Computed values

amorphous SiO₂ slab terminated with OH at an areal density of 4.1 nm⁻², etch step (*O)2SiF2 + Cl2(g) → (*O)SiClF2 + *OCl (Cl2 breaking the Si-O back bond; once the site has reacted with 1 HF), at the Si atom initially bonded to two F (1.57, 1.58 Å) and two O (1.60, 1.61 Å), 1.60 Å bond cleaved, 1.45 nm² surface cell by RPBE//r2SCAN+rVV10 (remark: not checked against measurements; one patch of a glass that a learned potential made; one site of one small amorphous model; the surface is metastable, as it has a lower form) => initial-state adsorption energy E_ad (negative for binding) 0.11 eV, reaction energy from separated reactants to product 1.38 eV, reaction energy from separated reactants to product at the most favorable site found 1.28 eV
surface-hydroxylated m-HfO₂(1̄11) (2.3 OH_t and 2.3 OH_br per nm²), F atom (bonded to Ti, and to Hf of the surface; one of 2 alike) of intact adsorbed TiF4, surface coverage 0.76 nm⁻² by r2SCAN ΔSCF on r2SCAN+rVV10 geometries (remark: not checked against measurements) => F 1s core-level shift (CLS) from the line of F bound to Ti in gas-phase TiF₄ -2.36 eV, initial-state contribution to the F 1s core-level shift relative to F bonded to Ti in gas-phase TiF₄ -0.87 eV, screening contribution to the F 1s binding energy shift with respect to F bound to Ti in gaseous TiF₄ -1.49 eV
tetragonal SrTiO3 (I4/mcm), Mo on Ti's site, net spin 2 μB at charge 0 and 3 μB at charge -1 by HSE06 (remark: depends on the cell's size; may include a distortion of the host itself) => configuration-coordinate difference ΔQ between the q = 0 and q = -1 equilibrium geometries 1.54 amu^½ Å, ΔR_max between charge states 0 and -1 0.08 Å
ZrO₂(100) thin-film capacitor (tetragonal P42/nmc phase, Rh(110) electrodes, short-circuited), thickness 8 cation planes, lattice fixed to that of the polar phase, pseudocubic notation, in-plane fourfold axis along the long axis of the polar phase, fcc Rh electrodes matched to the film, abrupt single-domain by r2SCAN+rVV10 (remark: the same calculation in HSE06 missed its lab check) => conduction band offset from the electrode Fermi level, mean of both interfaces 1.79 eV, two-interface average hole barrier Φ_h 2.84 eV
α-Al₂O₃ (R3̄c), Ga dopant on an Al site next to a C dopant on an O site, charge 0, spin 1, about C1 symmetry, nucleus: O with 4 Al at 1.85 to 2.05 Å, 2.59 Å from the atom with the most spin by r2SCAN on HSE06 geometries (remark: in a test radical the isotropic part was over 25% off the all-electron value) => ¹⁷O isotropic hyperfine coupling constant -13.8 MHz, axial component of the ¹⁷O hyperfine tensor, (A∥ − A_iso)/2 -4.73 MHz
Nb substituting for Rh at the Σ3 (111)[1-10] symmetric tilt grain boundary in CsCl-type RhAl, one solute atom per 0.61 nm² by RPBE (remark: not checked against measurements; the fracture surfaces are metastable) => Rice-Wang change in work of separation per solute atom, solute left in its as-cleaved position (negative if embrittling) 0.68 eV
reactant complex of the gas-phase abstraction Rh(MeCp)(chd) + O → Rh(cyclo[C(CH2)CHCHCHCH])(chd) + OH, triplet; chd: 1,3-cyclohexadiene by PW6B95-D3(BJ)//ωB97X-D3(BJ) (remark: not checked against measurements) => H(298 K) − ΣH(free reactants, 298 K) -181.4 kJ/mol
monoclinic (P21/c) Hf0.5Zr0.5O2 with Al on 12.5% of the cation sites and Mo on 6.25% of the cation sites, stress-free, one quasi-random Hf13Zr13Al4Mo2O64 cell by HSE06 on r2SCAN+rVV10 geometries (remark: not checked against measurements) => relative energy (polar Pca2_1 phase = 0) -73.2 meV per formula unit
cubic CoFe (Pm3̄m), pure shear stress on the (112) plane in the [1̄1̄1] direction by r2SCAN (remark: the same calculation in PBEsol missed its lab check) => ideal shear strength (first maximum of the true stress) 12.3 GPa
hexagonal La₂O₃ (P3̄m1), C dopant on a La site, total magnetic moment 3 μB for q = +4 and 2 μB for q = +3, metastable configuration at q = +3 by r2SCAN (remark: it has rearranged away from the named sites; the same atoms are lower as another defect; the spin is unsure; one charge would lose its carrier to a band; the host itself traps this carrier about as well; this method missed its lab check) => (+3/+4) thermodynamic transition level above the valence band edge -0.20 eV, (+3/+4) thermodynamic transition level below the conduction band edge 4.43 eV
amorphous Ga-Zn oxide (Ga:Zn = 1:1), O atom (bonded to 2 Ga and 1 Zn; 3.10 Å from the defect) (the higher in shift of 2 such) at an O vacancy (charge 0; the missing O was bonded to 1 Ga and 3 Zn; nearest metals Zn at 1.4 Å, Zn at 1.8 Å, Zn at 2.1 Å, Ga at 2.2 Å and Ga at 3.5 Å) by r2SCAN (remark: not checked against measurements; a learned potential made the glass; with the core hole its sign may differ) => initial-state oxygen 1s core-electron binding energy minus its mean value in the film without defects 0.04 eV, initial-state ΔBE(O 1s) vs. the same atom without the defect -0.14 eV
a free-standing (010) film of 6 cation layers cut from brookite (Pbca) TiO2, indexed on a 9.2 × 5.4 × 5.1 Å cell, with 5 H2O taken up on each face per 47 Å² cell by r2SCAN on r2SCAN+rVV10 geometries (remark: not checked against measurements; some molecules are loosely bound and turn easily; sensitive to the arrangement of H) => abs. face-to-face vacuum-level offset 0.00 eV
polar orthorhombic HfO₂ (space group 29) with cation-site Y at 6.25% and compensating O vacancies on 1.56% of the O sublattice, film orientation (001), biaxial strain -3%, one Hf₃₀Y₂O₆₃ SQS, switching path: uniform, polar ↔ spacer layer swap by r2SCAN+rVV10 (remark: not checked against measurements) => ferroelectric switching energy barrier 72.6 meV per formula unit, E_reversed − E_initial (dopants fixed in place) 25.3 meV per formula unit, spontaneous polarisation along c, taken as half the switched charge 58.0 μC/cm2
amorphous ternary oxide containing gallium and zinc in a mole ratio of 1 to 5, O atom (bonded to 1 Ga and 2 Zn; 2.91 Å from the defect) at an O vacancy holding two H (charge 0; as two H on metals; the missing O was bonded to 1 Ga and 3 Zn; nearest metals Ga at 1.6 Å, Zn at 2.1 Å, Zn at 2.2 Å, Zn at 3.0 Å and Zn at 3.5 Å) by r2SCAN (remark: not checked against measurements; a learned potential made the glass; includes a lasting rearrangement of the glass; with the core hole its sign may differ) => initial-state oxygen 1s core-electron binding energy minus its mean value in the film without defects -0.26 eV, initial-state ΔBE(O 1s) vs. the same atom without the defect -0.07 eV
gaseous P2H4, name: diphosphane by binary-encounter-Bethe (BEB) theory on G0W0 levels//ωB97X-D3(BJ) (remark: not checked against measurements) => total ionization cross section at an incident electron energy of 70 eV 9.36 Å², total ionization cross section at an incident electron energy of 100 eV 8.61 Å², total ionization cross section at an incident electron energy of 200 eV 6.29 Å², total ionization cross section at an incident electron energy of 500 eV 3.46 Å², total ionization cross section at an incident electron energy of 1000 eV 2.04 Å²
amorphous phase of In-Ga-Zn-O with 2:1:1 cation stoichiometry, O atom (bonded to 1 In, 1 Ga and 1 Zn; to 1 In, 1 Ga and 2 Zn without the defect; 2.92 Å from the defect) at an O vacancy (charge +2; the missing O was bonded to 1 In, 2 Ga and 1 Zn; nearest metals Ga at 2.1 Å, Ga at 2.3 Å, In at 2.7 Å, Ga at 3.0 Å and Zn at 3.0 Å) by HSE06 on r2SCAN geometries (remark: such values missed their lab check; a learned potential made the glass; includes a lasting rearrangement of the glass) => ¹⁷O C_Q 2.60 MHz